Task: estimate the DFT (r2SCAN) result for Y2AuGa3 (P3m1, trigonal).
Answer: reflectance at 450 nm 54 %, reflectance at 550 nm 61 %, reflectance at 633 nm 58 % and reflectance at 650 nm 57 %